DFT results

r2SCAN+rVV10 run on MgTiFe4 in F-43m (remark: doubtful) finished: DOS near E_F (about ±0.2 eV) = 0.985 states/eV per atom, degree of spin polarisation around E_F = -64.25 %, arithmetic mean of the Voigt and Reuss shear moduli = 65.75 GPa, aggregate Young's modulus Y (VRH) = 163.9 GPa, C11 = 168.1 GPa, C12 = 77.35 GPa
DFT-PBEsol run on hexagonal Zr3Ir2RhIn3 in No. 189, on the lattice of Zr3Ir2RhAl3 finished: DOS near E_F (about ±0.2 eV) = 0.516 states/eV per atom
hybrid DFT (HSE06) run on orthorhombic YAg4Ga in No. 65 finished: DOS near E_F (about ±0.2 eV) = 0.339 states/eV per atom
rVV10 run on hexagonal Ta2SC in No. 194 finished: DOS near E_F (about ±0.2 eV) = 0.403 states/eV per atom
SCAN run on Ru2Co3Rh in Pmm2 finished: DOS near E_F (about ±0.2 eV) = 0.794 states/eV per atom, degree of spin polarisation around E_F = -19.53 %, maximum atom-resolved spin moment = 2.018 μB
WC run on tetragonal MnMo7 in No. 123 finished: DOS near E_F (about ±0.2 eV) = 0.861 states/eV per atom, degree of spin polarisation around E_F = 31.30 %, maximum atom-resolved spin moment = 1.592 μB
HLE17 run on orthorhombic Lu5BiSe4 in No. 71 finished: DOS near E_F (about ±0.2 eV) = 0.432 states/eV per atom
DFT-PBEsol run on rhombohedral barium hexafluoroiridate(IV) in No. 166, +3% uniaxial strain along [11-20] finished: DOS near E_F (about ±0.2 eV) = 0.924 states/eV per atom, degree of spin polarisation around E_F = -97.83 %, maximum atom-resolved spin moment = 0.688 μB, E(ε) − E(0) = 1.899 meV per atom, uniaxial stress (+ tensile, − compressive) = 1.532 GPa
v2-sregTM run on VTaSiC3 in P3m1, -1% uniaxial strain along [1-100] finished: DOS near E_F (about ±0.2 eV) = 0.469 states/eV per atom
DFT (LDA) run on cubic V7Ru in No. 229 finished: DOS near E_F (about ±0.2 eV) = 1.318 states/eV per atom
DFT-PBEsol run on trigonal Au3InBi in No. 156, +1% biaxial strain in the (0001) plane finished: DOS near E_F (about ±0.2 eV) = 0.347 states/eV per atom, mean in-plane stress σ_∥ (positive = tensile) = 1.251 GPa
DFT-PBEsol run on cubic TiTaFeNi in No. 216 finished: DOS near E_F (about ±0.2 eV) = 1.046 states/eV per atom, average v_F = 3.130 10⁵ m/s, degree of spin polarisation around E_F = 14.51 %, arithmetic mean of the Voigt and Reuss shear moduli = 31.97 GPa, aggregate Young's modulus Y (VRH) = 91.27 GPa, C11 = 225.7 GPa